First-principles data

Q: What does DD-r2SCAN give for a Cr substitutional on Ge in rutile germanium(IV) oxide (total magnetic moment 1 μB for q = +1 and 2 μB for q = 0) (remark: a lower electronic state was found; such values missed their lab check)?
A: The emission width at 0 K (electron capture at charge +1) is 0.60 eV.

Task: estimate the DFT-HSE06 result for a Mn substitutional on Al in 2H-aluminium nitride (total magnetic moment 4 μB for q = 0 and 5 μB for q = -1) (remark: such values missed their lab check).
Answer: emission width at 0 K (electron capture at charge 0) 0.61 eV and emission width at 0 K (hole capture at charge -1) 0.55 eV

Q: What does DD-r2SCAN give for a Pt substitutional on Zr in baddeleyite (zirconium(IV) oxide) (total magnetization (μB): 1 for q = -1, 0 for q = -2, metastable minimum for q = -1) (remark: one charge is never the lowest (negative U); such values missed their lab check)?
A: The emission width at 0 K (electron capture at charge -1) is 0.50 eV.

Task: estimate the DFT-HSE06 result for an Al substitutional on Y in cubic yttrium sesquioxide (Ia-3) (Y site with 6 O ligands, mean bond length 2.28 Å, net spin moment 0 μB when the charge is 0 and 1 μB when it is -1) (remark: the host also self-traps holes; such values missed their lab check).
Answer: emission width at 0 K (hole capture at charge -1) 0.55 eV

Task: estimate the DFT-r2SCAN result for the complex formed by a Si substitutional on Hf and a C substitutional on O in monoclinic hafnium(IV) oxide (P2_1/c) (O site with 4 Hf ligands, mean bond length 2.20 Å, net spin moment 1 μB when the charge is -1 and 0 μB when it is -2) (remark: one charge is never the lowest (negative U); such values missed their lab check).
Answer: emission width at 0 K (electron capture at charge -1) 0.50 eV

Q: What does DFT-HSE06 give for a Ni substitutional on Ti in rutile titanium(IV) oxide (total magnetic moment 0 μB for q = 0 and 1 μB for q = -1) (remark: the same atoms are lower as another defect; the spin is unsure; a lower electronic state was found; depends on the cell's size; such values missed their lab check)?
A: The emission width at 0 K (electron capture at charge 0) is 0.51 eV.

Q: What does DFT-HSE06 give for C on O's site next to a vacancy of O in α-Al2O3 (R-3c) (net spin 1 μB at charge -1 and 0 μB at charge -2, in a metastable form at charge -2) (remark: such values missed their lab check)?
A: The emission width at 0 K (electron capture at charge -1) is 0.69 eV and the emission width at 0 K (hole capture at charge -2) is 0.59 eV.

Task: estimate the DD-r2SCAN result for an oxygen divacancy in hafnium zirconate (Pc) (O sites coordinated by 2 Hf + 1 Zr (mean bond 2.11 Å) and by 2 Hf + 2 Zr (mean bond 2.19 Å), magnetic moment 0 μB for q = +2 and 1 μB for q = +1) (remark: a lower electronic state was found; such values missed their lab check).
Answer: emission width at 0 K (electron capture at charge +2) 0.49 eV